SmY2O4Cl (space group P4/mmm, tetragonal), at 3 GPa by DFT (PBE) => volume 16.8 Å³/atom